Calculated properties

crystal & space group & method & heat of formation [eV per atom] \\
\hline
TiPdPtGa & F-43m & DFT (LDA) & -0.76 \\